ordered Pt3In0.5Al0.5 (space group P4/mmm, tetragonal) by DFT (PBEsol) -> bulk elastic modulus 240 GPa